Simulation summary

| Crystal | Symmetry | System | Method | Remark | Surface energy per unit area [J/m^2] |
|---|---|---|---|---|---|
| ZrSnS4 | P21 | (100) surface, 18.7 Å film | HSE06 | - | 0.4 |
| famatinite-type InGa₃N₄ | - | (100) surface plane, 11.6-Å-thick slab | PBEsol | - | 2.2 |
| TiW₃ | Immm, No. 71 | (010) surface plane, 8.9-Å-thick slab | HSE06 | doubtful: it includes the strain energy of another functional's geometry | 3.3 |
| silver indium selenide | P3m1, No. 156 | (112̄0) surface plane, 8.6-Å-thick slab | LDA | doubtful: it includes the strain energy of another functional's geometry | 0.3 |